1. amorphous-phase InGaZnO4, Zn atom (bonded to 4 O; to 5 O without the defect; 2.49 Å from the defect) at an O vacancy holding one H (charge +1; as H on metal; the missing O was bonded to 2 In and 2 Zn; nearest metals Zn at 1.9 Å, In at 2.0 Å, In at 2.4 Å, Zn at 2.5 Å and Zn at 3.8 Å): DFT-r2SCAN (remark: such values missed their lab check; a learned potential made the glass) ⁶⁷Zn quadrupole coupling constant (C_Q) -32.7 MHz, EFG asymmetry parameter η 0.78